Calculated properties

Within LAK, Li2AuGa in F-43m (remark: not checked against measurements) is found to have a Sharvin conductance per unit area through the (001) plane of 0.852 ×10¹⁵ S/m², a Sharvin conductance per unit area through the (110) plane of 0.828 ×10¹⁵ S/m², a Sharvin conductance per unit area through the (111) plane of 0.843 ×10¹⁵ S/m² and a direction-averaged specific Sharvin conductance of 0.840 ×10¹⁵ S/m².